Computed values

Formula  Symmetry  Case  Theory  Formation enthalpy [eV/atom]  experimental value
cubic AcRh  Pm-3m  -  PBE  -0.50  -
tetragonal DyBe2Si2  I4/mmm  -  r2SCAN  -0.34  -
AcPdSi3  I4mm  -  r2SCAN  -0.68  -
6R-TaSe2  R3m  -  optB86b-vdW  -0.81  -
cubic PrPdCu4  F-43m  -  BEEF-vdW  -0.31  -
cubic RbTlMg2F6  Fm-3m  -  r2SCAN  -3.31  -
orthorhombic LiBaYTe3  Cmcm  -  r2SCAN+rVV10  -1.75  -
cubic Li2PtAs  F-43m  -  r2SCAN+rVV10  -0.68  -
triclinic ThGe(PO4)2  P-1  -  r2SCAN  -2.70  -
monoclinic KHo(CO3)2  C2/c  -  r2SCAN  -2.34  -
trigonal Ho3Ir2Pt  P-3m1  -  r2SCAN  -1.08  -
geikielite (MgTiO3)  R-3  -  r2SCAN  -3.26  formation enthalpy -1572.6 kJ/mol (trigonal, 298 K)
3R-MoSe2  R3m  -  r2SCAN+rVV10  -0.75  MoSe2 (P63/mmc): formation enthalpy -234.4 kJ/mol, or -0.8098 eV/atom (298 K, fluorine combustion calorimetry)
cubic RbLaPt4  F-43m  -  r2SCAN+rVV10  -0.70  -
shandite-type Ni3Tl2S2  -  -  PBE  -0.28  -
tetragonal CsRh2SbAs  I4mm  -  PBE  -0.56  -
K3AlO3  C2/m  -  r2SCAN  -2.17  -
hexagonal La5Tl3  P63/mcm  -  PBE  -0.31  -
KBaNiF7  Cc  no spin  r2SCAN+U  -2.71  -
scheelite-type KTcO4  I41/a  -  r2SCAN  -1.86  formation enthalpy -1.788 eV/atom (298 K)
reidite (ZrSiO4)  I41/a  -  r2SCAN  -3.36  ZrSiO4 (zircon, I41/amd): formation enthalpy -2023.8 kJ/mol (298 K)
hexagonal Pt6Pb4P  P-6m2  -  r2SCAN  -0.21  -
orthorhombic Rb2BiF5  Cmcm  -  r2SCAN  -2.80  -
rhombohedral Cs2Pt3Tl5  R-3m  non-spin-polarized  r2SCAN  -0.24  -